First-principles data

N12 predicts that AgPd4 (001) [Immm, #71] (13.8 Å film) has a workfunction of 4.70 eV.
DFT (LDA) gives a phosphorus-for-oxygen substitution in Zr6NO [P-31c, #163] (1 in 4) an electronic density of states near the Fermi level (within about 0.4 eV) of 0.732 states/eV per atom.
r²SCAN+SOC gives ZrPdAs2 (100) [P4/nmm, #129] (13.5 Å film) (remark: doubtful: it includes the strain energy of another functional's geometry) a γ_surf of 1.29 J/m².
DFT-PBEsol gives Ga2Se5 [I4/m] an E_f of -0.39 eV per atom.
HISS predicts that Ni9TiZrY [R3m, #160] has a calculated band gap E_g of 0.00 eV.
r²SCAN+SOC predicts that a neutral vacant aluminum site (4-fold site) in ordered BaIn2.5Al1.5 [P-4m2, #115] (30-atom cell) has an electronic density of states near the Fermi level (within about 0.4 eV) of 0.277 states/eV per atom.
DFT (LDA) predicts that an oxygen-for-chlorine substitution (site 2 of 3) in MoSCl3 [P-1, #2] (1 in 24) (remark: doubtful: it includes the strain energy of another functional's geometry) has a substitutional energy of -0.86 eV.
mBEEF predicts that a rhodium-for-tantalum substitution in tantalum diboride [P-3m1, #164] (1 in 18) has an electronic density of states near the Fermi level (within about 0.4 eV) of 0.261 states/eV per atom.
DFT (r2SCAN) gives a neutral hafnium antisite on the niobium site in NbHf3C2Si2 [P3m1, #156] (32-atom cell, from the pure elements) a defect formation energy of -0.54 eV.
PET-OMat-S (machine-learned potential) gives FePdTe2 [P-3m1, #164] a single-crystal elastic constant C44 of 26.90 GPa, a Poisson's ratio (Hill) of 0.369, a speed of sound (longitudinal, polycrystalline) of 4.183 km s⁻¹, a S-wave velocity of the polycrystalline material of 1.904 km s⁻¹ and a Θ_D (elastic) of 237.2 K.
TM predicts that the (010) surface of CaBiO3 [P21/c] (12.0 Å film) has an ionisation energy of 5.38 eV.
DFT (r2SCAN) gives Sc5SbSe4 (010) [Immm, #71] (9.7 Å film) a workfunction of 3.11 eV.
hybrid DFT (HSE06) gives ordered Mg0.4Zn0.6Se0.8Te0.2 (11-20) [R3m, #160] (4.1 Å film) a calculated lowest direct bandgap of 3.419 eV.
r²SCAN+D3(BJ) gives a freestanding sheet of digallium pentatelluride [C2/m, #12] (1 layer) an E_f of -0.19 eV per atom.
r²SCAN+D3(BJ)-ATM gives the (100) surface of Ca2Mg5Y [I4/mmm] (13.3 Å film) a workfunction of 3.34 eV.
DFT (r2SCAN) predicts that Pt2CoHf (100) [I4/mmm, #139] (3.9 Å film) has a workfunction of 4.52 eV.
EAM (force field) predicts that Al3Cu2Ag3 [P3m1, #156] has an average volume per atom of 15.8 Å^3/atom.
DFT (r2SCAN) predicts that Sn substituting for Ga (site 5 of 5) in Ga5AlN3As3 [P3m1] (1 in 15) has a substitutional energy of 2.04 eV.
DFT-PBEsol gives the (100) surface of CrPd8 [I4/mmm] (8.2 Å film) (remark: not the ground state) an electronic density of states near the Fermi level (within about 0.2 eV) of 1.769 states/eV per atom, a spin polarization P close to the Fermi level of 35.74 % and a maximum spin magnetic moment on a single atom of 2.724 Bohr magnetons.
DFT-PBEsol gives Ga3Y (111) [Pm-3m, #221] (9.7 Å film) a γ_surf of 1.08 J/m².
DFT (LDA) gives ε-Fe2N-type tungsten semicarbide an electronic density of states near the Fermi level (within about 0.4 eV) of 0.556 states/eV per atom.
r²SCAN+D3(BJ) predicts that GeSSe [Pmm2, #25] has an E_f of -0.34 eV per atom.
DFT-PBEsol predicts that CuPd2Fe (100) [I4/mmm, #139] (9.7 Å film) has a mean NN distance of 2.573 angstrom, a vertical distance between the film's topmost and bottommost nuclei of 7.769 angstrom and a smallest interatomic separation of 2.533 angstrom.
DFT-PBEsol gives Fe5Mn3 (11-20) [R-3m, #166] (6.1 Å film) (remark: doubtful) a γ_surf of 3.25 J/m².
hybrid DFT (HSE06) predicts that Si substituting for Al (next to 4 Al and 8 Ta) in Ta5Al3 [Cmmm] (1 in 12) has an electronic density of states near the Fermi level (within about 0.4 eV) of 0.405 states/eV per atom.
DFT-PBEsol predicts that SnAuBa [Cmcm, #63] has an average volume per atom of 30.8 Å^3/atom.
hybrid DFT (HSE06) gives a cesium-for-strontium substitution in Ru2SrO6 [P-31m, #162] (25% Cs) a calculated E_gap (HOMO-LUMO) of 0.000 eV.
MS0 gives the (100) surface of LaAgO [P4/nmm] (8.0 Å film) (remark: doubtful: it includes the strain energy of another functional's geometry) a γ_surf of 0.65 J/m².
DFT-PBEsol predicts that ScBN2 [P3m1, #156] has an average volume per atom of 9.9 Å^3/atom.
r²SCAN+SOC gives tungsten mononitride (110) [Pm-3m, #221] (6.7 Å film) a γ_surf of 3.61 J/m².
DFT-PBEsol predicts that VTi3O8 [Immm, #71] has an electronic density of states near the Fermi level (within about 0.4 eV) of 0.307 states/eV per atom, a spin polarization P close to the Fermi level of 79.08 % and a maximum spin magnetic moment on a single atom of 0.715 Bohr magnetons.
DFT-PBEsol gives CoTiGe (100) [Pnma, #62] (9.2 Å film) a calculated band gap E_g of 0.00 eV.